Q: What does r2SCAN+rVV10 give for a surface O atom (bonded to Si, and to Si of the adsorbate; 0.4 Å below the adsorbate-free surface's top heavy atom) beside the adsorbed product of the step O-SiCl3* + NH3 → O-SiCl2(NH2)* + HCl (earlier: SiCl4 binds at O-H and loses Cl as HCl) on hydroxylated α-cristobalite SiO$_2$(101) (single silanols, 4.9 OH/nm²) (at a coverage of 0.61/nm²) (remark: the product may have lower forms)?
A: The d_O-Si is 1.62 Å and the d(O–Si_ads) is 1.60 Å.